We ran r²SCAN + a Boltzmann size-effect model on hexagonal ReB2 (P63/mmc, no. 194) (Fuchs–Sondheimer p = 0, no grain-boundary scattering, averaged over orientations) (remark: not checked against measurements; its bulk resistivity comes from a calculation that missed its lab check) and found that its thin-film resistivity at 295 K and 5 nm thickness is 23.4 micro-ohm cm, its thin-film resistivity at 295 K and 10 nm thickness is 16.6 micro-ohm cm, its thin-film resistivity at 295 K and 20 nm thickness is 12.9 micro-ohm cm and its thin-film resistivity at 295 K and 50 nm thickness is 10.7 micro-ohm cm.